Simulation summary

According to r2SCAN meta-GGA, tetragonal CeCoSi (P4/nmm) has a mean energy of a set of vacancies of 2.25 eV.